1. (010) W2Ta3C5 surface (Immm, no. 71), 8.8 Å thick layer: r2SCAN mean distance to the nearest neighbour 2.142 Å, distance between the film's outermost nuclei 7.187 Å, shortest distance between two atoms 2.064 Å
2. (111) Hf3Si surface (Pm-3m, no. 221), 7.3 Å thick layer: r2SCAN mean distance to the nearest neighbour 2.954 Å, distance between the film's outermost nuclei 4.843 Å, shortest distance between two atoms 2.940 Å
3. (11-20) Ni2CoSr surface (R-3m, no. 166), 8.0 Å thick layer: PBEsol mean distance to the nearest neighbour 2.438 Å, distance between the film's outermost nuclei 6.200 Å, shortest distance between two atoms 2.276 Å
4. Cu2GeSSe2 (Cmc21), (100) surface, 5.8 Å film: HSE06 mean distance to the nearest neighbour 2.298 Å, distance between the film's outermost nuclei 4.043 Å, shortest distance between two atoms 2.276 Å
5. (11-20) InZn2Ba4 surface (R-3m, no. 166), 8.6 Å thick layer: r2SCAN mean distance to the nearest neighbour 3.423 Å, distance between the film's outermost nuclei 5.950 Å, shortest distance between two atoms 3.264 Å
6. Ni2V4P3, film with its surfaces parallel to the (010) planes, approximately 10 Å in thickness, {10-10}-oriented in the parent hexagonal frame, niobium in place of the outermost vanadium: PBEsol mean distance to the nearest neighbour 2.297 Å, height between the outermost atoms 9.388 Å, distance from a replaced site to the nearest atom of the rest of the film 2.513 Å
7. (100) Sn6Cu4AuCo surface (C2/m, no. 12), 18.7 Å thick layer: r2SCAN mean distance to the nearest neighbour 2.562 Å, distance between the film's outermost nuclei 17.76 Å, shortest distance between two atoms 2.476 Å
8. (100) VSiSb surface (P4/nmm, no. 129), 5.3 Å thick layer: r2SCAN mean distance to the nearest neighbour 2.585 Å, distance between the film's outermost nuclei 3.829 Å, shortest distance between two atoms 2.472 Å
9. (10-10) Cu4Ti3Si2 surface (P-62m, no. 189), 10.5 Å thick layer: r2SCAN mean distance to the nearest neighbour 2.400 Å, distance between the film's outermost nuclei 9.166 Å, shortest distance between two atoms 2.320 Å
10. BaNi3 (R-3m), (10-10) surface, 11.7 Å film: r2SCAN mean distance to the nearest neighbour 2.447 Å, distance between the film's outermost nuclei 10.85 Å, shortest distance between two atoms 2.255 Å
11. AgGaS2 (Pmn21), (100) surface, 7.8 Å film: HSE06 mean distance to the nearest neighbour 2.280 Å, distance between the film's outermost nuclei 6.877 Å, shortest distance between two atoms 2.145 Å
12. (010) Rh6Zr5Sc surface (Cmmm, no. 65), 20.7 Å thick layer: r2SCAN mean distance to the nearest neighbour 2.779 Å, distance between the film's outermost nuclei 18.65 Å, shortest distance between two atoms 2.636 Å
13. (10-10) AlIn2As3 surface (P6_3mc, no. 186), 7.3 Å thick layer: HSE06 mean distance to the nearest neighbour 2.523 Å, distance between the film's outermost nuclei 5.610 Å, shortest distance between two atoms 2.372 Å
14. (10-10) BiSn3Te4 surface (R-3m, no. 166), 5.3 Å thick layer: r2SCAN mean distance to the nearest neighbour 2.925 Å, distance between the film's outermost nuclei 5.021 Å, shortest distance between two atoms 2.884 Å
15. HfNb6Mo2, (001) film, about 9 Å thick (on the ordered crystal's own axes), with Ti for the outermost Nb: PBEsol mean distance to the nearest neighbour 2.662 Å, height between the outermost atoms 7.706 Å, distance from a replaced site to the nearest atom of the rest of the film 2.526 Å
16. (010) ZnSnO2 surface (Pm, no. 6), 8.5 Å thick layer: r2SCAN mean distance to the nearest neighbour 1.984 Å, distance between the film's outermost nuclei 7.122 Å, shortest distance between two atoms 1.885 Å
17. (110) ordered Cd0.5Zn0.5S0.5Se0.5 surface (Pmn2_1, no. 31), 14.0 Å thick layer: HSE06 mean distance to the nearest neighbour 2.393 Å, distance between the film's outermost nuclei 12.20 Å, shortest distance between two atoms 2.298 Å
18. YMnVSi2 (I-4m2), (100) surface, 5.7 Å film: PBEsol (remark: doubtful) mean distance to the nearest neighbour 2.485 Å, distance between the film's outermost nuclei 3.936 Å, shortest distance between two atoms 2.345 Å
19. Au3CuIn2Sn6 (P-3m1), (10-10) surface, 3.8 Å film: r2SCAN mean distance to the nearest neighbour 2.756 Å, distance between the film's outermost nuclei 2.547 Å, shortest distance between two atoms 2.694 Å
20. (100) Pd2Ca2Ge surface (C2/c, no. 15), 9.4 Å thick layer: r2SCAN mean distance to the nearest neighbour 2.683 Å, distance between the film's outermost nuclei 7.889 Å, shortest distance between two atoms 2.480 Å
21. Lu2CAt2 (P-3m1, no. 164), 2D slab, 2L: HSE06+D3 mean distance to the nearest neighbour 2.775 Å, height between the outermost atoms 17.69 Å, mean spacing of the layers 10.74 Å
22. Al3Ti, film with its surfaces parallel to the (111) planes, approximately 11 Å thick, with Co on the outermost Al sites: PBEsol mean distance to the nearest neighbour 2.499 Å, height between the outermost atoms 8.960 Å, distance from a replaced site to the nearest atom of the rest of the film 2.345 Å
23. CuIn2AsS2 (I-4m2), (100) surface, 10.2 Å film: r2SCAN mean distance to the nearest neighbour 2.415 Å, distance between the film's outermost nuclei 8.984 Å, shortest distance between two atoms 2.243 Å
24. (11-20) CuAg3 surface (R-3m, no. 166), 4.2 Å thick layer: r2SCAN mean distance to the nearest neighbour 2.666 Å, distance between the film's outermost nuclei 2.814 Å, shortest distance between two atoms 2.307 Å
25. YIr4Ga6 (I-42m), (001) surface, 13.8 Å film: r2SCAN mean distance to the nearest neighbour 2.502 Å, distance between the film's outermost nuclei 12.80 Å, shortest distance between two atoms 2.394 Å
26. (10-10) PtScMg surface (P-62m, no. 189), 6.1 Å thick layer: r2SCAN mean distance to the nearest neighbour 2.649 Å, distance between the film's outermost nuclei 4.547 Å, shortest distance between two atoms 2.592 Å
27. (11-20) ordered ZnW0.5Mo0.5N2 surface (P-6m2, no. 187), 5.8 Å thick layer: r2SCAN mean distance to the nearest neighbour 1.905 Å, distance between the film's outermost nuclei 4.980 Å, shortest distance between two atoms 1.828 Å
28. LaAcS4, film with its surfaces parallel to the (010) planes, film thickness ~8 Å, plane indexed on the ordered lattice, Lu replacing the outermost Ac atoms: PBEsol mean distance to the nearest neighbour 2.490 Å, height between the outermost atoms 5.146 Å, distance from a replaced site to the nearest atom of the rest of the film 2.541 Å
29. (11-20) NiLaSb surface (P6_3/mmc, no. 194), 4.4 Å thick layer: r2SCAN mean distance to the nearest neighbour 2.588 Å, distance between the film's outermost nuclei 2.920 Å, shortest distance between two atoms 2.512 Å
30. Cu4Mg2Ca, film with its surfaces parallel to the (100) planes, film thickness ~13 Å, plane indexed on the ordered lattice, Co replacing the outermost Cu atoms: PBEsol mean distance to the nearest neighbour 2.507 Å, height between the outermost atoms 11.88 Å, distance from a replaced site to the nearest atom of the rest of the film 2.302 Å
31. (001) Nb3Ti2N5 surface (C2/m, no. 12), 19.4 Å thick layer: r2SCAN mean distance to the nearest neighbour 2.085 Å, distance between the film's outermost nuclei 18.54 Å, shortest distance between two atoms 1.908 Å
32. Ag2Ta3, film with its surfaces parallel to the (110) planes, approximately 7 Å thick, with Cu on the outermost Ag sites: PBEsol mean distance to the nearest neighbour 2.669 Å, height between the outermost atoms 4.575 Å, distance from a replaced site to the nearest atom of the rest of the film 2.629 Å